DFT results

ordered Hf0.5Zr0.5O2 (Pc, No. 7), Co-on-Hf substitution, spin-polarized, total moment 4 μB at charge state -1 and 3 μB at charge state -2 | HISS + one-dimensional multiphonon theory with HSE06 coupling (remark: the host also self-traps holes; from an extrapolated curve; other routes probably dominate; depends on where the coupling is taken; such values missed their lab check badly, and real capture can be far faster) | direct multiphonon capture cross-section at 300 K (hole capture at charge -2): 5.3e-16 cm²
SiBr3CH3* → SiBr2CH3* + Br* on C49 TiSi2(021) (Si-terminated, a < c < b setting) | r²SCAN+rVV10//rev-vdW-DF2 (remark: the same calculation in rev-vdW-DF2 missed its lab check) | activation barrier from the adsorbed reactant: 0.60 eV | energy of the transition state relative to the gas-phase reactant: 0.14 eV
interstitial H near the a-ZrO2/a-SiO2 interface, 4.6 Å from interface 1 in a-ZrO2, bonded to 1 O for q = +1 and to 3 Zr for q = -1, EF at the VBM of a-ZrO2, relative to H2 molecules | HSE (remark: one site in one model; the H stays a proton, with its electrons on the stack's own atoms; not checked against measurements) | formation energy (charge 0): 1.65 eV
antipolar orthorhombic (Pbca) Hf0.5Zr0.5O2 with Y on 6.25% of the cation sites, compensating vacancies on 1.56% of the O sites and uncompensated vacancies on 1.56% of the O sites, stress-free, one quasi-random Hf15Zr15Y2O62 cell | r²SCAN (remark: not checked against measurements) | shortest edge of the pseudocubic cell: 5.044 Å | middle edge of the pseudocubic cell: 5.097 Å | longest edge of the pseudocubic cell: 5.261 Å